PBEsol on r2SCAN geometries run on hexagonal MoP (P-6m2, #187), Ge dissolved, rich limits set by the pure elements or spontaneous vacancies, ignoring other compounds (remark: the same calculation in r2SCAN missed its lab check) finished: equilibrium activation energy of diffusion by P vacancies, from its most stable site (Mo-rich) = 3.57 eV, equilibrium activation energy of diffusion by P vacancies, from its most stable site (P-rich) = 5.09 eV